{"compound": "Fe4SbAs3S4", "space_group": "P1", "method": "GGA-PBEsol", "avg. distance from As to its 4 NNs [Å]": 2.409}
{"compound": "InGaAsP", "space_group": "I212121", "method": "GGA-PBEsol", "avg. distance from As to its 4 NNs [Å]": 2.539}
{"compound": "Al3As2Ga3P4", "space_group": "Cm", "method": "GGA-PBEsol", "avg. distance from As to its 4 NNs [Å]": 2.432, "avg. distance from P to its 4 NNs [Å]": 2.374}
{"compound": "Ga3Al2PAs4", "space_group": "Cm", "method": "GGA-PBE", "avg. distance from As to its 4 NNs [Å]": 2.480}